Calculated properties

the monoclinic As4 B1 Ga2 In1 (010) surface (Cm) (9.8 Å slab) was studied in HSE06, where its VBM depth below vacuum equals 5.3 eV. Within PBEsol, the tetragonal Ba$_{2}$YTaO$_{6}$ (100) surface (11.8 Å slab) is found to have a VBM depth below vacuum of 5.6 eV. A sheet of Ga2 In2 Se3 Te1 was studied in vdW-DF2 (remark: doubtful), where its VBM depth below vacuum equals 6.2 eV. Within r2SCAN, the orthorhombic Ga1 Nb1 O4 (010) surface (Pnc2) (9.3 Å slab) is found to have a VBM depth below vacuum of 9.1 eV. Within HSEsol, the orthorhombic As1 Hg1 Sb1 Sr2 (010) surface (Cmc2$_{1}$) (16.7 Å slab) is found to have a VBM depth below vacuum of 2.9 eV. Within HSE06, the orthorhombic Ba1 Si1 Sr1 (100) surface (Pnma) (12.6 Å slab) is found to have a VBM depth below vacuum of 1.9 eV. Within HSE06+D3(BJ), a sheet of In$_{2}$Te$_{5}$(II) (3-layer-thick film) is found to have a VBM depth below vacuum of 5.4 eV. Within HISS, a sheet of TeSe2 (C2) (1 layer) is found to have a VBM depth below vacuum of 6.2 eV. The (11-20) surface of Ga2Al3As2Sb3 (R3m) (4.2 Å film) was studied in HSE06, where its VBM depth below vacuum equals 5.6 eV. Within r2SCAN, the orthorhombic Cd1 Hg1 S2 (100) surface (Pna2$_{1}$) (14.3 Å slab) is found to have a VBM depth below vacuum of 6.0 eV. When ZnTe (F-43m) is measured, the ionisation energy is 5.79 eV. Within rVV10, a sheet of ZnTe (R-3m) (3 layers) is found to have a VBM depth below vacuum of 5.2 eV. A sheet of NbSeSI2 (P-1) (2 layers) was studied in r2SCAN+D3(BJ), where its VBM depth below vacuum equals 5.4 eV. Within TASK, the (100) surface of CsNaPo (P4/nmm) (13.4 Å film) is found to have a VBM depth below vacuum of 3.7 eV. the tetragonal O6 Ti1 Zr2 (100) surface (P4$_{2}$/mnm) (9.5 Å slab) was studied in LDA, where its VBM depth below vacuum equals 7.8 eV. Within PBEsol, the (11-20) surface of Sn2Ge3SeTe4 (R3m) (6.4 Å film) is found to have a VBM depth below vacuum of 4.6 eV. Within PBEsol, the (010) surface of La2ZnTiO6 (P21/c) (5.6 Å film) is found to have a VBM depth below vacuum of 5.3 eV. A sheet of monoclinic Hf1 S2 Te2 Zr1 (Cm) (thickness 1 layer) was studied in r2SCAN+D3(BJ), where its VBM depth below vacuum equals 5.1 eV. the monoclinic Na1 O6 Pb2 Ru1 (001) surface (P2$_{1}$/c) (4.0 Å slab) was studied in HSE06, where its VBM depth below vacuum equals 6.1 eV. Experimentally, Bi2 Te3 (R-3m) has an ionisation energy of 5.3 eV (photoemission threshold). Within r2SCAN+D3(BJ), a sheet of rhombohedral Bi2 Te3 (R3m) (2-layer-thick film) is found to have a VBM depth below vacuum of 5.3 eV. the monoclinic La3 N1 P1 Sb1 (110) surface (P2$_{1}$/m) (11.5 Å slab) was studied in r2SCAN, where its VBM depth below vacuum equals 3.6 eV. Within r2SCAN+D3(BJ), a sheet of monoclinic Br2 Cl1 Y1 (C2/m) (5-layer-thick film) is found to have a VBM depth below vacuum of 7.8 eV. the orthorhombic Hg3 Se4 Sn1 (110) surface (Pmn2$_{1}$) (11.4 Å slab) was studied in PBEsol, where its VBM depth below vacuum equals 4.7 eV. Within TASK, the cubic Cl6 Cs2 Os1 (110) surface (Fm-3m) (10.8 Å slab) is found to have a VBM depth below vacuum of 5.4 eV. Within r2SCAN, the (100) surface of InGaAl3P5 (Imm2) (7.8 Å film) is found to have a VBM depth below vacuum of 5.7 eV.